DFT results

When sodium adatom on free-standing single-layer 1T-HfS$_2$ is calculated with rev-vdW-DF2, the most stable charge with Fermi level in mid gap is 1 e. We ran HSE on substitutional In on the Se site in freestanding 2H-WSe$_2$ monolayer and found that its most stable charge with Fermi level in mid gap is 0.00 e, its highest stable charge is 1 e and its lowest stable charge is -1 e. We ran dielectric-dependent range-separated hybrid r²SCAN on an adatom of Na on free-standing monolayer InSe (remark: a charge is only barely stable) and found that its most stable charge with Fermi level in mid gap is 1 e, its highest stable charge is 1 e and its lowest stable charge is -1 e. We ran r²SCAN+rVV10 on substitutional W on the Mo site in freestanding 2H-MoTe$_2$ monolayer and found that its most stable charge with Fermi level in mid gap is 0.00 e. When Be on Sn's site in free-standing monolayer 1T-SnS2 is calculated with dielectric-dependent range-separated hybrid r²SCAN, the most stable charge with Fermi level in mid gap is 0.00 e, the highest stable charge is 2 e and the lowest stable charge is -2 e. When C on Se's site in free-standing monolayer 2H-MoSe2 is calculated with r²SCAN+rVV10, the most stable charge with Fermi level in mid gap is 0.00 e. When N$_2$ substituting for S in freestanding monolayer 2H-WS$_2$ is calculated with r²SCAN+rVV10, the most stable charge with Fermi level in mid gap is 0.00 e. We ran rev-vdW-DF2 on free-standing GaSe monolayer with Sn at the Ga site and found that its most stable charge with Fermi level in mid gap is 1 e. When Ta_Mo with adjacent adsorbed H in monolayer 2H-MoS$_2$ without substrate is calculated with r²SCAN+rVV10, the most stable charge with Fermi level in mid gap is 0.00 e. We ran dielectric-dependent range-separated hybrid r²SCAN on yttrium adatom on free-standing monolayer hexagonal BN (remark: a further charge may be stable) and found that its most stable charge with Fermi level in mid gap is 1 e, its highest stable charge is 2 e and its lowest stable charge is -1 e. We ran HSE on S_ad on free-standing puckered single-layer GeS (remark: a charge is only barely stable) and found that its most stable charge with Fermi level in mid gap is 0.00 e, its highest stable charge is 1 e and its lowest stable charge is -1 e. When a vacancy of S in free-standing monolayer MoSSe (Janus 2H) is calculated with dielectric-dependent range-separated hybrid r²SCAN, the most stable charge with Fermi level in mid gap is 0.00 e, the highest stable charge is 1 e and the lowest stable charge is -1 e. We ran HSE on free-standing GaTe monolayer with Cl at the Te site and found that its most stable charge with Fermi level in mid gap is 1 e, its highest stable charge is 1 e and its lowest stable charge is -1 e. We ran rev-vdW-DF2 on Ti on Zr's site in free-standing monolayer 1T-ZrS2 and found that its most stable charge with Fermi level in mid gap is 0.00 e. When an adatom of Bi on free-standing monolayer 1T-PtS2 is calculated with rev-vdW-DF2, the most stable charge with Fermi level in mid gap is 0.00 e. When Se-substitutional S in freestanding ML 1T-SnSe$_2$ is calculated with r²SCAN+rVV10, the most stable charge with Fermi level in mid gap is 0.00 e. When Mo on W's site in free-standing monolayer WSSe (Janus 2H) is calculated with dielectric-dependent range-separated hybrid r²SCAN, the most stable charge with Fermi level in mid gap is 0.00 e and the only stable charge is 0.00 e.